Computed values

## HfTi2TaS2Te5Se (space group Pm)
HSE12s results
remark: doubtful: it includes the strain energy of another functional's geometry
E_mix (ref. Hf₃TaS₂Te₅Se and Ti₃TaS₂Te₅Se, both Pm): -9.468 meV per atom